- monoclinic Ge3SnSiC3 (Cm): PET-OMat-S+D3(BJ) (machine-learned potential) alloy formation enthalpy from the Fmm2 parent compounds Ge3Si2C3 and Ge3Sn2C3 -11.29 meV atom⁻¹